Calculated properties

Q: What does r2SCAN give for CsCl-type PdIn?
A: The DOS within ~0.4 eV of EF is 0.319 states/eV per atom.

Q: What does r2SCAN give for TiTaSi4 (space group P21/m, no. 11)?
A: The DOS within ~0.4 eV of EF is 0.382 states/eV per atom.

Q: What does WC give for rock salt VC?
A: The DOS within ~0.4 eV of EF is 0.559 states/eV per atom.

Q: What does r2SCAN give for MnFe2Ni (space group P4mm, no. 99)?
A: The DOS within ~0.4 eV of EF is 0.662 states/eV per atom, the spin polarization near the Fermi level is -54.63 % and the highest spin moment of any atom is 3.508 Bohr magnetons.

Task: estimate the r2SCAN result for Pb4Sb (space group P-1, no. 2).
Answer: DOS within ~0.4 eV of EF 0.536 states/eV per atom

Task: estimate the WC result for a neutral vacancy on the arsenic sublattice in ordered NiAs0.5Sb0.5 (space group P-6m2, no. 187) (32-atom host supercell).
Answer: DOS within ~0.4 eV of EF 0.588 states/eV per atom

Q: What does PBE+D3 give for ordered InP0.25As0.25Sb0.5 (space group Cm, no. 8) (at a (001) biaxial strain of +3%, indices referred to the ordered structure's axes)?
A: The DOS within ~0.4 eV of EF is 0.073 states/eV per atom.

Q: What does PBEsol give for Pb substituting for Sn (6-fold site) in Zr10Sn7 (space group P-31m) (1 in 14)?
A: The DOS within ~0.4 eV of EF is 0.664 states/eV per atom.

Task: estimate the r2SCAN result for RuNiAl6 (space group P-6m2).
Answer: DOS within ~0.4 eV of EF 0.273 states/eV per atom

Q: What does PBE give for the (11-20) hexagonal PtPb surface (8.6 Å thick layer)?
A: The DOS within ~0.4 eV of EF is 0.480 states/eV per atom.

Q: What does PBE+D3(BJ) give for Ti3MoW2Se12 (space group P-62m, no. 189) (remark: doubtful: the average over energy may be far from the value at the Fermi level itself, and can even change the other way)?
A: The DOS within ~0.4 eV of EF is 0.313 states/eV per atom.

Task: estimate the optB88-vdW result for Hf3Ti3Mo2N4 (space group C2).
Answer: DOS within ~0.4 eV of EF 0.587 states/eV per atom